Compound, Space group, Functional, "Theoretical direct gap E_g,dir with spin-orbit coupling included [eV]"
ordered AgGa0.5Al0.5Te2, #82, r2SCAN+rVV10, 1.02
H7 Ir1 Na2, #15, r2SCAN+rVV10, 4.03
K4 O4 Sn1, #2, r2SCAN, 3.05
2H-WTe2, #194, r2SCAN+rVV10, 0.83
N6 Ta3 Y1, #11, r2SCAN, 0.82
Cl2 S2 Th1, #12, r2SCAN+rVV10, 2.31
Ac2 Br8 Cd1, #12, r2SCAN+rVV10, 3.44
PTeS3, P21/c, r2SCAN+rVV10, 1.30
cubic perovskite CsHgF3, Pm-3m, r2SCAN, 3.39